First-principles data

Within N12, Hf2RuAl3 (space group R-3m) is found to have a lowest zone-centre optic mode frequency (negative when imaginary) of 69.11 cm⁻¹.

Within GGA-PBEsol, WAlO4 (space group P21/c) is found to have an aggregate shear-wave velocity VS of 3.764 km s⁻¹ and a Debye temperature from elastic constants of 578.4 K.